{"formula": "INT2 for Si–O bond cleavage in SiF3-OSiH3 (SiO2 cluster model) by aqueous OH⁻", "case": "2 further explicit waters, etchant at 1 mol/L, associative path; at this point: adduct", "xc": "B3LYP-D4/C-PCM", "r(Si–O_leaving) [Å]": 1.706}
{"formula": "the first transition state in the aqueous cleavage of the Si-O bond of Si(OSiH3)F2-OSiH3 (a cluster model of SiO2) by water", "case": "1 further explicit water, in pure water, associative path; at this point: Si-O forms", "xc": "B3LYP-D4/C-PCM", "r(Si–O_leaving) [Å]": 1.616, "magnitude of the imaginary wavenumber [cm^-1]": 150, "bond-forming Si–O distance [Å]": 2.279, "bond angle between the attacking and departing groups [degrees]": 83}
{"formula": "third intermediate in the aqueous cleavage of the Si-O bond of Si(OSi(OH)3)F2-OSi(OH)3 (a cluster model of SiO2) by acid hydrolysis with H3O⁺", "case": "3 further explicit waters, etchant at 1 mol/L, associative path; at this point: adduct", "xc": "B3LYP-D4/C-PCM", "r(Si–O_leaving) [Å]": 1.974}
{"formula": "TS2 of the aqueous Si(OSiH3)(OH)2-OSiH3 + H2O reaction (Si–O cleavage, cluster model of SiO2)", "case": "4 further explicit waters, in pure water, associative path; at this point: 2 H transfers", "xc": "B3LYP-D4/C-PCM", "r(Si–O_leaving) [Å]": 1.758, "magnitude of the imaginary wavenumber [cm^-1]": 438}